HISS run on interstitial C near the interface between nitrided SiO2 and the polar faces of 4H-SiC, 0.6 Å into the amorphous SiO2 from interface 2, the C face, (000-1), of 4H-SiC against nitrided SiO2, bonded to 1 C + 3 Si at charge +2, bonded to 1 C + 2 Si at charge -4 (remark: one site in one model; includes a wider rearrangement of the stack; the defect moves or rebonds away from this site; the same calculation in HSE06 missed its lab check) finished: ε(0/-1) − E_VBM, 4H-SiC = 3.50 eV